PBEsol + harmonic transition-state theory on rescaled RPBE geometries and vibrations gives interstitial N diffusion in hexagonal cobalt (Co) (space group P63/mmc, No. 194) (ferromagnetic, in the slowest direction, along [001]) (remark: the same calculation in RPBE missed its lab check on diffusivities) a log₁₀[D(100 °C)/(m² s⁻¹)] of -24.9, a log₁₀[D(400 °C)/(m² s⁻¹)] of -16.8, a log₁₀[D(800 °C)/(m² s⁻¹)] of -13.1, a diffusion Ea (local Arrhenius slope, 400 °C) of 1.34 eV and a log₁₀[D₀/(m² s⁻¹)] at 400 °C of -6.8.

RPBE + harmonic transition-state theory on rescaled r2SCAN geometries and vibrations gives H migration by the interstitial mechanism in Au (space group Fm-3m) (no tunneling) (remark: the same calculation in r2SCAN missed its lab check on activation energies) a log₁₀[D(100 °C)/(m² s⁻¹)] of -8.1, a log₁₀[D(400 °C)/(m² s⁻¹)] of -7.5, a log₁₀[D(800 °C)/(m² s⁻¹)] of -7.4, a diffusion Ea (local Arrhenius slope, 400 °C) of 0.08 eV and a log₁₀[D₀/(m² s⁻¹)] at 400 °C of -7.0.

r2SCAN+rVV10 + harmonic transition-state theory on rescaled r2SCAN geometries and vibrations gives interstitial H diffusion in hexagonal Ti2AlC (space group P63/mmc, No. 194) (no tunneling, in the fastest direction, within the (001) plane) (remark: not checked against measurements) a log₁₀[D(100 °C)/(m² s⁻¹)] of -11.2, a log₁₀[D(400 °C)/(m² s⁻¹)] of -9.0, a log₁₀[D(800 °C)/(m² s⁻¹)] of -8.0, a diffusion Ea (local Arrhenius slope, 400 °C) of 0.35 eV and a log₁₀[D₀/(m² s⁻¹)] at 400 °C of -6.4.

PBEsol + harmonic transition-state theory on rescaled r2SCAN geometries and vibrations gives interstitial I diffusion in cubic rhodium (Rh) (space group Fm-3m, No. 225) (on the way I takes a site of Rh and pushes that atom out) (remark: not checked against measurements; the small cell strains the interstitial, raising its energy; the small cell strains the saddle, raising its energy; one saddle of the network is mostly a move of host atoms, with an assumed prefactor; the barrier differs much at the rougher settings that chose the path; most of the impurity would be trapped at vacancies, so a measured diffusivity would be lower) a log₁₀[D(100 °C)/(m² s⁻¹)] of -16.7, a log₁₀[D(400 °C)/(m² s⁻¹)] of -12.1, a log₁₀[D(800 °C)/(m² s⁻¹)] of -10.0, a diffusion Ea (local Arrhenius slope, 400 °C) of 0.75 eV and a log₁₀[D₀/(m² s⁻¹)] at 400 °C of -6.4.

RPBE + harmonic transition-state theory on rescaled r2SCAN geometries and vibrations predicts that interstitial S diffusion in tetragonal titanium aluminide (TiAl) (space group P4/mmm, No. 123) (in the slowest direction, within the (001) plane) (remark: not checked against measurements; run without spin, though r2SCAN would give the crystal moments; most of the impurity would be trapped at vacancies, so a measured diffusivity would be lower) has a log₁₀[D(100 °C)/(m² s⁻¹)] of -29.9, a log₁₀[D(400 °C)/(m² s⁻¹)] of -19.1, a log₁₀[D(800 °C)/(m² s⁻¹)] of -14.0, a diffusion Ea (local Arrhenius slope, 400 °C) of 1.81 eV and a log₁₀[D₀/(m² s⁻¹)] at 400 °C of -5.5.

r2SCAN+rVV10 + harmonic transition-state theory on rescaled r2SCAN geometries and vibrations gives O migration by the interstitial mechanism in Ta (space group Im-3m) (remark: the same calculation in r2SCAN missed its lab check on diffusivities) a log₁₀[D(100 °C)/(m² s⁻¹)] of -21.4, a log₁₀[D(400 °C)/(m² s⁻¹)] of -14.9, a log₁₀[D(800 °C)/(m² s⁻¹)] of -11.9, a diffusion Ea (local Arrhenius slope, 400 °C) of 1.08 eV and a log₁₀[D₀/(m² s⁻¹)] at 400 °C of -6.8.

r2SCAN + harmonic transition-state theory gives F migration by the interstitial mechanism in NiSi (space group Pnma) (on the way F takes a site of Si and pushes that atom out, in the fastest direction, along [010]) (remark: not checked against measurements; most of the impurity would be trapped at vacancies, so a measured diffusivity would be lower) a log₁₀[D(100 °C)/(m² s⁻¹)] of -15.9, a log₁₀[D(400 °C)/(m² s⁻¹)] of -11.7, a log₁₀[D(800 °C)/(m² s⁻¹)] of -9.8, a diffusion Ea (local Arrhenius slope, 400 °C) of 0.68 eV and a log₁₀[D₀/(m² s⁻¹)] at 400 °C of -6.6.

r2SCAN + harmonic transition-state theory predicts that interstitial H diffusion in orthorhombic titanium disilicide (TiSi2) (space group Cmcm, No. 63) (no tunneling, in the slowest direction, along [010]) (remark: not checked against measurements; most of the impurity would be trapped at vacancies, so a measured diffusivity would be lower) has a log₁₀[D(100 °C)/(m² s⁻¹)] of -15.7, a log₁₀[D(400 °C)/(m² s⁻¹)] of -11.0, a log₁₀[D(800 °C)/(m² s⁻¹)] of -8.9, a diffusion Ea (local Arrhenius slope, 400 °C) of 0.78 eV and a log₁₀[D₀/(m² s⁻¹)] at 400 °C of -5.2.

RPBE + harmonic transition-state theory on rescaled r2SCAN geometries and vibrations predicts that interstitial N diffusion in cubic scandium trialuminide (Al3Sc) (space group Pm-3m, No. 221) (remark: not checked against measurements) has a log₁₀[D(100 °C)/(m² s⁻¹)] of -18.9, a log₁₀[D(400 °C)/(m² s⁻¹)] of -13.3, a log₁₀[D(800 °C)/(m² s⁻¹)] of -10.7, a diffusion Ea (local Arrhenius slope, 400 °C) of 0.92 eV and a log₁₀[D₀/(m² s⁻¹)] at 400 °C of -6.4.

r2SCAN + harmonic transition-state theory predicts that interstitial H diffusion in hexagonal tantalum nitride (TaN) (space group P-6m2, No. 187) (no tunneling, in the slowest direction, within the (001) plane) (remark: not checked against measurements) has a log₁₀[D(100 °C)/(m² s⁻¹)] of -40.5, a log₁₀[D(400 °C)/(m² s⁻¹)] of -25.0, a log₁₀[D(800 °C)/(m² s⁻¹)] of -17.7, a diffusion Ea (local Arrhenius slope, 400 °C) of 2.59 eV and a log₁₀[D₀/(m² s⁻¹)] at 400 °C of -5.6.

RPBE + harmonic transition-state theory on rescaled r2SCAN geometries and vibrations predicts that interstitial H diffusion in hexagonal zirconium (Zr) (space group P63/mmc, No. 194) (no tunneling, in the slowest direction, nearly isotropic) (remark: the same calculation in r2SCAN missed its lab check on activation energies) has a log₁₀[D(100 °C)/(m² s⁻¹)] of -11.7, a log₁₀[D(400 °C)/(m² s⁻¹)] of -9.3, a log₁₀[D(800 °C)/(m² s⁻¹)] of -8.2, a diffusion Ea (local Arrhenius slope, 400 °C) of 0.40 eV and a log₁₀[D₀/(m² s⁻¹)] at 400 °C of -6.2.

RPBE + harmonic transition-state theory on rescaled r2SCAN geometries and vibrations gives interstitial H diffusion in cubic tungsten (W) (space group Im-3m, No. 229) (no tunneling) (remark: the same calculation in r2SCAN missed its lab check on activation energies) a log₁₀[D(100 °C)/(m² s⁻¹)] of -9.4, a log₁₀[D(400 °C)/(m² s⁻¹)] of -8.2, a log₁₀[D(800 °C)/(m² s⁻¹)] of -7.6, a diffusion Ea (local Arrhenius slope, 400 °C) of 0.20 eV and a log₁₀[D₀/(m² s⁻¹)] at 400 °C of -6.7.